| Compound | Space group | Case | Theory | Remark | Enthalpy of formation [eV per atom] |
|---|---|---|---|---|---|
| AuGa₃ | Fm3̄m, No. 225 | - | r2SCAN meta-GGA | doubtful: it includes the strain energy of another functional's geometry | 0.1 |
| ZnGeI₄ | - | 2D sheet | GGA-PBEsol | - | -0.6 |